{"formula": "amorphous ternary oxide containing indium and zinc in a mole ratio of 1 to 2", "case": "Zn atom (with a share of the trapped electrons; neighbours O at 1.96, 1.99 and 2.00 Å; nearest metal Zn at 2.72 Å; 3.24 Å from the defect) at an O vacancy holding one H (charge -1; as H on metal; the missing O was bonded to 2 In and 2 Zn; nearest metals Zn at 1.9 Å, In at 2.1 Å, In at 2.3 Å, Zn at 2.7 Å and Zn at 3.2 Å)", "xc": "LAK on r2SCAN geometries", "remark": "such values missed their lab check; a learned potential made the glass; it may ionize in a larger cell; metals trap two of the electrons, and in HSE06 such forms are almost never as stable as charge +1", "⁶⁷Zn NMR quadrupolar coupling parameter C_Q [MHz]": -7.0, "η (EFG)": 0.31}